Simulation summary

We ran rev-vdW-DF2 on the dissociation of adsorbed MoO₂Cl₂ into adsorbed MoO₂Cl and Cl on Cl-precovered Mo(110) (5.3 Cl atoms per nm²) (1.12 nm² surface supercell) (remark: the layer rearranges into a higher form than its reference, and a lower one may exist) and found that its Mo-Cl distance in the transition state (breaking bond) is 3.01 Å, its magnitude of the transition state's imaginary frequency (rigid slab) is 37 cm-1, its net Bader charge on the adsorbate in the transition state is -2.18 e and its zero-point correction to the forward barrier is -0.01 eV.
We ran scalar-relativistic Hartree-Fock on an isolated neutral He–Si atom pair (lowest-lying state found, measured from the free-atom dissociation limit) (remark: not checked against measurements) and found that its interaction energy (0.05 Å apart) is 5837.3 eV, its interaction energy (0.07 Å apart) is 3753.4 eV, its interaction energy (0.1 Å apart) is 2259.3 eV, its interaction energy (0.125 Å apart) is 1596.8 eV, its interaction energy (0.15 Å apart) is 1179.1 eV and its interaction energy (0.2 Å apart) is 706.7 eV.
When the reaction MoH(C5H5)2* + H2 → MoH2(C5H5)2* + H* (with that H on an atom that held the fragment) on amorphous SiO2 with 4.1 OH per nm², carrying the product of O-H* + MoCp2H2 → O-MoH(C5H5)2* + H2 (A = 1.45 nm², P = 10 Pa) is calculated with transition-state theory on rev-vdW-DF2//r²SCAN+rVV10 (remark: not checked against measurements; a by-product's leaving isn't counted; a product has no bond to the surface, and might desorb; an approximate top, which may be no true saddle; one patch of a glass that a learned potential made; other bonds change too; the precursor's own reaction is doubtful; the product can fall back, so it assumes a further step that takes 1 s; the slab has a lower form), the log10 of the net rate per site in s⁻¹, ignoring competing reactions (150 °C) is -10.1, the log10 of the net rate per site in s⁻¹, ignoring competing reactions (250 °C) is -9.5, the log10 of the net rate per site in s⁻¹, ignoring competing reactions (350 °C) is -9.7 and the log10 of the net rate per site in s⁻¹, ignoring competing reactions (450 °C) is -9.9.
When the electron-impact fragmentation of InH₂Cl gas into the cation InH₂⁺ and the atomic anion Cl⁻ is calculated with PBE0-D3(BJ)//ωB97X-D3(BJ) (remark: not checked against measurements), the thermochemical threshold energy at 0 K is 7.33 eV.
When interstitial C in wurtzite AlN [P63mc] (net spin 2 μB at charge 0 and 1 μB at charge -1, in a metastable form at charge 0) is calculated with DD-r²SCAN (remark: the spin is unsure; such values missed their lab check), the relaxation energy (charge 0, from the geometry of charge -1) is 1.12 eV, the Huang Rhys factor (charge 0, from the geometry of charge -1) is 22, the effective phonon energy (charge 0, along the 0/-1 configuration coordinate) is 45 meV, the relaxation energy (charge -1, from the geometry of charge 0) is 1.25 eV, the Huang Rhys factor (charge -1, from the geometry of charge 0) is 20 and the effective phonon energy (charge -1, along the 0/-1 configuration coordinate) is 59 meV.
When Ti(NH)Br₃/TiN(100) with mixed N/Ti termination is calculated with r²SCAN+rVV10//rev-vdW-DF2 (remark: the same calculation in rev-vdW-DF2 missed its lab check), the formation energy (against Ti(s), HBr(g), NH3(g) and H2(g)) is -8.26 eV.
We ran DFT-r2SCAN on an O atom (bonded to 2 In and 1 Ga; 3.97 Å from the defect) at interstitial H (charge -1; as a hydroxyl; nearest metals Zn at 2.5 Å, In at 2.9 Å, Ga at 3.3 Å, Ga at 3.4 Å and Zn at 3.6 Å) in InGaZnO₄ (amorphous, low density, 4.75 g/cm³) (remark: such values missed their lab check; a learned potential made the glass; it may ionize in a larger cell; metals trap two of the electrons, and in HSE06 such forms are almost never as stable as charge +1) and found that its quadrupole coupling C_Q of ¹⁷O is 4.72 MHz and its field-gradient asymmetry η is 0.74.
When Ti incorporated on the Zr sublattice (Ti(Zr)) in monoclinic zirconia [P2₁/c, #14] (charge -2, spin 1, about C1 symmetry, nucleus: Ti with 7 O at 2.15 to 2.35 Å, part of the defect and with the most spin) is calculated with r²SCAN on HSE06 geometries (remark: not checked against measurements), the quadrupole coupling eQVzz/h of ⁴⁷Ti is -18.8 MHz.
We ran DFT-HSE06 on a regular Si-Si bond with added F near the interface of nitrided SiO2 on Si(001) (z = 1.2 Å into Si, with z = 0 at interface 1) (remark: one site in one model; the defect moves or rebonds away from this site; this method missed its lab check) and found that its isotropic Si-29 hyperfine coupling of the atom with the most spin (charge state 0) is -128.9 MHz.
When Mn-doped monoclinic HfO₂ (P21/c) with Mn on 6.25% of cation sites and charge-compensating vacancies on 3.12% of O sites (stress-free, Hf₃₀Mn₂O₆₂ SQS supercell, one configuration) is calculated with DFT-PBEsol (remark: not checked against measurements), the mean optical permittivity is 4.96.
When the reaction Al* + 3 F* + 2 CH3SH(g) → Al vacancy + AlF(SCH3)2(g) + 2 HF(g) at a top Al atom (originally bonded to 5 F) on α-AlF3(01-12) at its fivefold site (1.92 nm² cell) is calculated with ωB97M-V//r²SCAN+rVV10 (remark: r2SCAN+rVV10 missed its lab check on which materials etch), the overall reaction energy per atom removed is 6.98 eV.
We ran DFT-r2SCAN on the P-H pair (P(Si)–Hᵢ) in 3C-silicon carbide [F4̄3m, #216] (ground-state structure at each charge state q) (remark: not checked against measurements) and found that its relaxation volume (charge 0) is -0.2 Å³, its slope of the formation energy with tensile biaxial strain in the (001) plane (charge 0) is 4 meV/% and its slope of the formation energy with tensile strain under uniaxial stress along [110] (charge 0) is 2 meV/%.
When one impact of a neutral 15 eV He atom on uncovered W(100) substrate (incident along the normal, on a line that passes 1.16 Å from W at the top and 1.63 Å from W at the top, slab at 0 K, at the moment of the greatest force on the projectile) is calculated with DFT-r2SCAN (remark: not checked against measurements; one trajectory, not a mean), the potential energy (relative to the slab at rest and the projectile far away) is 11.69 eV.
When SiH₃SiH₂ adsorbed on the CH₂CHCH₂-precovered Si-terminated CoSi₂(111) surface (6.3 CH₂CHCH₂/nm²) (1.12 nm² surface supercell) is calculated with RPBE//rev-vdW-DF2 (remark: the same calculation in rev-vdW-DF2 missed its lab check on clean surfaces; the surface itself rearranges; the layer rearranges into a higher form than its reference, and a lower one may exist; a bond is so stretched that an adsorbate may be little more than its pieces; the search may have missed a lower arrangement of the layer), the change in adsorption energy from the clean surface (positive if weaker) is 2.39 eV.
When Ta_Ru at the (111) CTB in ruthenium [Fm3̄m, #225] is calculated with DFT-r2SCAN (remark: not checked against measurements), the segregation energy (on the site nearest the fault plane, negative if bound) is 0.085 eV and the segregation energy (on the lowest site near the fault, negative if bound) is -0.058 eV.
We ran rev-vdW-DF2 on the band of the Ge-Cl stretch of Cl bonded to Ge (one mode per cell) at the reacting site before the step Cl* + H* → HCl(g) (at neighbouring atoms of two dimers in one row (Ge-Cl and Ge-H)) on otherwise clean Si(001)-2×1 (2.4 nm² cell) and found that its mean length of the stretching bonds is 2.225 Å.
We ran DFT-PBEsol on monoclinic (P21/c) Hf0.5Zr0.5O2 with Er on 6.25% of the cation sites and compensating vacancies on 1.56% of the O sites (clamped to the polar phase's (111) plane at 0% biaxial strain, in its own lowest orientation, one quasi-random Hf15Zr15Er2O63 cell) (remark: not checked against measurements; the monoclinic phase is strongly distorted; 4f levels left out) and found that its calculated band gap (counting any defect levels) is 3.87 eV.
We ran B2GP-PLYP-D3(BJ)//ωB97X-D3(BJ) on the gas-phase ion-pair formation e⁻ + EtC≡CEt → CH3CHCCCH2CH3⁺ + H⁻ + e⁻ (parent molecule: 3-hexyne) (remark: not checked against measurements) and found that its thermochemical threshold energy at 0 K is 10.22 eV.
We ran TASK on r²SCAN geometries on niobium-doped β-Ga₂O₃ (C2/m) at a doping level of 9.5×10²⁰ cm⁻³ (2.5% of the gallium sites) (neutral dopant in a periodic supercell, site coordinated by 6 O, undoped r2SCAN lattice parameters, C_s site symmetry, without SOC) (remark: the same calculation in HSE06 missed its lab check; its carriers are neither clearly free nor bound) and found that its calculated change in the band gap on doping (between the host-like band edges) is 0.092 eV.
We ran BEEF-vdW on rescaled rev-vdW-DF2 geometries on Al in place of one Rh atom 1.2 Å below the Rh(110) surface (remark: the same calculation in rev-vdW-DF2 missed its lab check on pure metals; reference state: run without spin, though it may be magnetic) and found that its segregation energy (from the like site 5.2 Å deep, negative if this site is favored) is -0.18 eV.
We ran r²SCAN+rVV10//rev-vdW-DF2 on the reaction cyclo[CH2CH2CH2CH2CH2CH2]* → cyclo[CH2CH2CH2CH2CH2CH]* + H* on Si-terminated TiSi(210) (axes b < c < a) (remark: not checked against measurements) and found that its reaction energy (each species adsorbed separately) is 0.45 eV.
We ran B2GP-PLYP-D3(BJ)//ωB97X-D3(BJ) on the MoBr(CO)₃ + Br⁺ + 2e⁻ channel in the electron ionization of gas-phase MoBr₂(CO)₃ (remark: not checked against measurements; a ground state's spin is unsure) and found that its thermochemical threshold energy at 0 K is 14.30 eV.
When AlAs [F-43m] (in shear on (111) along [1-10], other stresses relaxed) is calculated with DFT-r2SCAN (remark: on a k-mesh that may miss the band edges), the calculated band gap (at 0% shear strain) is 1.81 eV, the calculated band gap (at 1.4% shear strain) is 1.73 eV, the calculated band gap (at 3.5% shear strain) is 1.61 eV, the calculated band gap (at 7% shear strain) is 1.40 eV, the calculated band gap (at 10.5% shear strain) is 1.18 eV and the calculated band gap (at 14% shear strain) is 0.94 eV.
We ran RPBE on rescaled r²SCAN geometries on interstitial S in RuAl [Pm-3m] (most stable site, S next to 2 Al and 4 Ru, S taken from S2 gas) (remark: not checked against measurements) and found that its solution energy (without zero-point energy) is 2.35 eV and its solution energy (with zero-point energy from r2SCAN) is 2.42 eV.
When an In atom (with a share of the trapped electrons; neighbours O at 2.08, 2.09, 2.34 and 2.46 Å; nearest metal Ga at 2.62 Å; 2.65 Å from the defect) at interstitial H (charge -1; as a hydroxyl; nearest metals Zn at 2.4 Å, Zn at 2.5 Å, In at 2.6 Å, In at 2.6 Å and In at 2.7 Å) in amorphous In-Ga-Zn oxide (In:Ga:Zn = 2:1:3) is calculated with DFT-r2SCAN (remark: a learned potential made the glass; metals trap two of the electrons, and in HSE06 such forms are almost never as stable as charge +1; includes a lasting rearrangement of the glass), the gain of s electrons in the atom's sphere (relative to the same atom without the defect) is 0.10.
When Sb incorporated on the Al sublattice (Sb(Al)) in α-alumina (total magnetic moment 1 μB for q = -3 and 0 μB for q = -4, metastable configuration at q = -3) is calculated with DFT-HSE06 (remark: one charge is never the lowest (negative U); an unsure charge correction), the mass-weighted displacement ΔQ between the charge states (-3/-4) is 3.85 amu^½ Å and the largest displacement of an atom between the charge states (-3/-4) is 0.35 Å.
When antipolar Pbca-ZrO₂ with 6.25% of the host cations replaced by germanium (stress-free, Zr₃₀Ge₂O₆₄ SQS supercell, one configuration) is calculated with r²SCAN+rVV10 (remark: not checked against measurements), the energy relative to the polar Pca21 phase is 13.5 meV per formula unit.
When H on Se's site in 2H-WSe2 [P63/mmc] is calculated with r²SCAN+rVV10 (remark: this charge state isn't settled), the distance from the H atom to its nearest neighbour, W (charge -1) is 1.82 Å and the displacement of the H atom from the lattice site (charge -1) is 0.83 Å.
When an ordered monolayer of the amine C6H7N (R-NH2 → RNH2*, R = phenyl) on adsorbate-free Cu₂O(111) (packing density 3.23 molecules/nm², 1 per supercell) is calculated with rev-vdW-DF2 (remark: a non-stoichiometric surface may be more stable; includes a rearrangement of the surface), the mean number of bonds to the surface is 1 per molecule and the bond length from the molecule's N to the surface's Cu is 1.96 Å.
When normal Ga-O bond near the interface of a-Al₂O₃ on a-InGa₃Zn₂O₈ (0.9 Å into the amorphous InGa3Zn2O8 from interface 2, total charge 0, reaction: Ga-O + H2 → Ga-H + H-O) is calculated with HISS + transition-state theory with a kT/h prefactor (remark: one path at one site in one model; not checked against measurements), the log10 of the zero-point-corrected forward rate per second (at 125 °C) is -0.3, the log10 of the zero-point-corrected forward rate per second (at 400 °C) is 5.3, the log10 of the zero-point-corrected reverse rate per second (at 125 °C) is 8.7 and the log10 of the zero-point-corrected reverse rate per second (at 400 °C) is 10.6.
We ran PBEsol on r²SCAN+rVV10 geometries on bulk tetragonal BaTiO₃ (space group P4mm) (at -1% biaxial strain in its (001) plane) (remark: not checked against measurements) and found that its optical permittivity normal to (001) is 5.45.
When the gas-phase dissociative electron attachment e⁻ + HONO → NO + OH⁻ (parent molecule: nitrous acid) is calculated with ωB97M-V//ωB97X-D3(BJ) (remark: not checked against measurements), the thermochemical threshold energy at 0 K is 0.36 eV.